Simulation summary

Crystal	Case	Method	Remark	Result
Co(0001) slab with a CH3O adsorbate layer	0.85 nm² cell	r2SCAN+rVV10//rev-vdW-DF2	not checked against measurements; a forced packing, past saturation	ΔE_f per adsorbate at θ = 11.8 nm⁻² (ref. CH4(g), H2O(g), H2(g)) 1.06 eV
freestanding (110)-oriented monoclinic HfO2 (P21/c) thin film with a thickness of 8 cation layers	with 3 × (O replaced by NH) on each face per 38 Å² cell	PBEsol on r2SCAN+rVV10 geometries	not checked against measurements	γ_surf (mean of both faces, relative to the crystal and free NH3 and H2O at 0 K) 2.9 J/m²; total energy referenced to the monoclinic (P21/c) bulk crystal and isolated NH3 and H2O at T = 0 K 846.3 meV per cation; ΔE per O → NH substitution vs. the bare slab (NH3 in, H2O out, negative if favorable) 1.051 eV
fluorinated ZrO2(-111) (monoclinic, rearranged, with F) following O → 2 F substitution at 2.3 sites/nm²	1.33 nm² cell	r2SCAN+rVV10	a rebuilt layer, which a real surface needn't reach	mean Bader charge of added F bonded to 2 Zr -0.74 e; mean length of the F-Zr bonds formed by added F with Zr coordination number 2 2.121 Å
Mo substituting for Ni at the Σ5 (310)[001] symmetric tilt grain boundary in NiAl with the CsCl structure	one solute atom per 0.78 nm²	r²SCAN	not checked against measurements; the host has moments that may be an artifact	Rice-Wang change in work of separation per solute atom, solute at its most stable site on either fracture surface (negative if embrittling) 0.46 eV; change in work of separation per unit area (solute at its most stable site on either fracture surface) 0.09 J/m²; free-surface segregation energy ΔE_seg^FS in NiAl, relative to the solute on a substitutional bulk site, for the most stable site on either fracture surface (negative = segregation favored) -0.80 eV
gaseous GaHF⁺	singlet, cation of: fluorohydridogallium	ωB97X-D3(BJ)	-	r(Ga-H) 1.507 Å; r(Ga-F) 1.672 Å; ∠F–Ga–H 180 deg
reaction MoO(CH3)Cl3* + H* → MoOCl3* + CH4* on the Mo(111) surface	-	harmonic transition-state theory on RPBE//rev-vdW-DF2	only an estimate, as no saddle converged; a reactant or product has no intact minimum; further bonds break past the saddle	log10 of the site-normalized forward rate constant in s⁻¹ at unit coverages, 200 °C 9.2; log10 of the site-normalized forward rate constant in s⁻¹ at unit coverages, 300 °C 10.1; log10 of the site-normalized forward rate constant in s⁻¹ at unit coverages, 400 °C 10.7
wurtzite GaN alloyed with Sc at 8.33% of the cation sites	(0001) film at -1% biaxial strain, one quasi-random Ga44Sc4N48 cell	r2SCAN+rVV10	-	mass density ρ 5.958 g/cc; effective polar phonon frequency perpendicular to c 565 cm^-1; effective polar optical phonon frequency parallel to the c axis 532 cm^-1
gaseous ReH	name: rhenium monohydride	ωB97X-D3(BJ)	-	r(Re-H) 1.638 Å